We ran PBEsol (partly with r2SCAN force constants) + T-matrix and Boltzmann transport on an iridium substitutional on silicon in zinc-blende Ge0.5Si0.5 (space group F-43m) (ordered host, 1×10²⁰ defects per cm³ in charge state +1, excluding free-carrier scattering) (remark: the same calculation in r2SCAN missed its lab check on dopants that give free carriers; from a small supercell, whose images affect the defect strongly; the real, disordered material conducts heat much less well) and found that its lattice thermal conductivity at 300 K with defect scattering from the mass difference only is 40.0 W/mK and its κ_lat at 300 K with the defect modeled as a pure force-constant perturbation is 71.8 W/mK.
When a sulfur substitutional on oxygen in α-Ga2O3 (space group R-3c) (neutral point defects, number density 1·10²⁰ cm⁻³) is calculated with r2SCAN + T-matrix and Boltzmann transport (remark: this method missed its lab check), the κ_L (⊥ c, 300 K) is 14.3 W/mK and the lattice thermal conductivity along the c axis at 300 K is 15.3 W/mK.
We ran HSE06 (partly with r2SCAN force constants) + T-matrix and Boltzmann transport on Ce on Ga's site in ZnInGaO4 (space group R3m) (ordered model, charge +1, no free-carrier scattering, 1e20 defects/cm³, averaged over directions) (remark: the same calculation in r2SCAN missed its lab check on dopants that give free carriers; the defect's scattering is probably a little low; the real, disordered material conducts heat much less well) and found that its κ_L (300 K, boundary MFP 20 nm) is 4.97 W/mK, its κ_L (300 K, boundary MFP 100 nm) is 8.23 W/mK and its κ_L (300 K, boundary MFP 1000 nm) is 13.6 W/mK.
When a selenium substitutional on oxygen in bixbyite In2O3 (space group Ia-3) (charge state +4, off-site Se (interstitial–vacancy-like), free-carrier scattering neglected, defect concentration 1×10²⁰ cm⁻³) is calculated with PBEsol (partly with r2SCAN force constants) + T-matrix and Boltzmann transport (remark: the same calculation in r2SCAN missed its lab check on dopants that give free carriers; the defect's scattering is probably a little low), the κ_L (300 K, boundary MFP 20 nm) is 2.58 W/mK, the κ_L (300 K, boundary MFP 100 nm) is 3.53 W/mK and the κ_L (300 K, boundary MFP 1000 nm) is 5.32 W/mK.
When substitutional nickel in Si (q = -1, S = 1/2, no scattering by free electrons or holes) is calculated with HSE06 (partly with r2SCAN force constants) + T-matrix and Boltzmann transport (remark: the same calculation in r2SCAN missed its lab check on dopants that give free carriers; leaves out scattering by the defect's spin or reorientation; rough, as its electronic state depends on the k-points), the κ_ph (T = 300 K, n_def = 1 × 10¹⁷ cm⁻³) is 170 W/mK, the κ_lat(300 K) at a defect concentration of 1×10¹⁸ cm⁻³ is 150 W/mK, the lattice thermal conductivity at 300 K for a defect concentration of 1 × 10¹⁹ cm⁻³ is 96.6 W/mK and the κ_ph (T = 300 K, N_def = 1 × 10²⁰ cm⁻³) is 35.2 W/mK.
When Ga on Sn's site in rutile SnO2 (space group P42/mnm) (charge +1, no free-carrier scattering, 1e20 defects/cm³) is calculated with HSE06 (partly with r2SCAN force constants) + T-matrix and Boltzmann transport (remark: the same calculation in r2SCAN missed its lab check on dopants that give free carriers; the defect's scattering is probably a little low), the κ_L (⊥ c, 300 K) is 28.3 W/mK and the lattice thermal conductivity along the c axis at 300 K is 39.0 W/mK.
When a tin substitutional on antimony in GaSb (charge state -1, free-carrier scattering neglected) is calculated with PBEsol (partly with r2SCAN force constants) + T-matrix and Boltzmann transport (remark: the same calculation in r2SCAN missed its lab check on dopants that give free carriers; the defect's scattering is probably a little low; the host's gap nearly or wholly closes in this functional), the κ_ph (T = 300 K, n_def = 1 × 10¹⁷ cm⁻³) is 29.9 W/mK, the κ_lat(300 K) at a defect concentration of 1×10¹⁸ cm⁻³ is 29.9 W/mK, the lattice thermal conductivity at 300 K for a defect concentration of 1 × 10¹⁹ cm⁻³ is 29.4 W/mK, the κ_ph (T = 300 K, N_def = 1 × 10²⁰ cm⁻³) is 26.0 W/mK and the κ_lat(300 K) at a defect concentration of 1×10²¹ cm⁻³ is 16.7 W/mK.
We ran r2SCAN + T-matrix and Boltzmann transport on Mg on Hf's site in monoclinic HfO2 (space group P21/c) (charge +1, 1 unpaired electron, no free-carrier scattering, 1e20 defects/cm³, averaged over directions) (remark: this method missed its lab check on dopants that give free carriers; the defect's scattering is probably a little low; leaves out scattering by the defect's spin or reorientation; the host's anharmonic force constants fit less well than usual; rough, as a distortion around the defect is nearly unstable) and found that its κ_L (300 K, boundary MFP 20 nm) is 4.20 W/mK, its κ_L (300 K, boundary MFP 100 nm) is 5.77 W/mK and its κ_L (300 K, boundary MFP 1000 nm) is 7.60 W/mK.
We ran PBEsol (partly with r2SCAN force constants) + T-matrix and Boltzmann transport on a tin substitutional on carbon in zinc-blende SiC (charge state +2, 2 unpaired electrons, free-carrier scattering neglected, defect concentration 1 × 10²⁰ cm⁻³) (remark: the same calculation in r2SCAN missed its lab check on dopants that give free carriers; the defect's scattering is probably a little low; leaves out scattering by the defect's spin or reorientation; may not be converged in the phonon mesh; rough, as its electronic state depends on the k-points) and found that its κ_L (300 K, boundary MFP 20 nm) is 25.7 W/mK, its κ_L (300 K, boundary MFP 100 nm) is 49.7 W/mK and its κ_L (300 K, boundary MFP 1000 nm) is 72.5 W/mK.
We ran PBEsol (partly with r2SCAN force constants) + T-matrix and Boltzmann transport on an antimony substitutional on zinc in ZnTe (charge state +1, free-carrier scattering neglected) (remark: the same calculation in r2SCAN missed its lab check on dopants that give free carriers; the defect's scattering is probably a little low; from a small supercell, whose images affect the defect strongly) and found that its κ_ph (T = 300 K, n_def = 1 × 10¹⁷ cm⁻³) is 21.3 W/mK, its κ_lat(300 K) at a defect concentration of 1×10¹⁸ cm⁻³ is 19.0 W/mK, its lattice thermal conductivity at 300 K for a defect concentration of 1 × 10¹⁹ cm⁻³ is 13.3 W/mK, its κ_ph (T = 300 K, N_def = 1 × 10²⁰ cm⁻³) is 7.42 W/mK and its κ_lat(300 K) at a defect concentration of 1×10²¹ cm⁻³ is 3.15 W/mK.
We ran HSE06 (partly with r2SCAN force constants) + T-matrix and Boltzmann transport on an iron interstitial defect in ZnO (1 × 10^20 defects per cm^3, each with charge +2 and 4 unpaired electrons, no scattering by free carriers, mean over crystal directions) (remark: the same calculation in r2SCAN missed its lab check on dopants that give free carriers; the defect's scattering is probably a little low; leaves out scattering by the defect's spin or reorientation) and found that its κ_L (300 K, boundary MFP 20 nm) is 8.04 W/mK, its κ_L (300 K, boundary MFP 100 nm) is 13.3 W/mK and its κ_L (300 K, boundary MFP 1000 nm) is 19.9 W/mK.
When a tantalum substitutional on aluminum in sapphire (Al2O3) (neutral defect with 2 unpaired electrons, directionally averaged) is calculated with PBEsol (partly with r2SCAN force constants) + T-matrix and Boltzmann transport (remark: the same calculation in r2SCAN missed its lab check; leaves out scattering by the defect's spin or reorientation; may not be converged in the phonon mesh; sensitive to a small gap between the defect's levels), the κ_ph (T = 300 K, n_def = 1 × 10¹⁷ cm⁻³) is 36.4 W/mK, the κ_lat(300 K) at a defect concentration of 1×10¹⁸ cm⁻³ is 36.0 W/mK, the lattice thermal conductivity at 300 K for a defect concentration of 1 × 10¹⁹ cm⁻³ is 33.1 W/mK, the κ_ph (T = 300 K, N_def = 1 × 10²⁰ cm⁻³) is 22.9 W/mK and the κ_lat(300 K) at a defect concentration of 1×10²¹ cm⁻³ is 9.43 W/mK.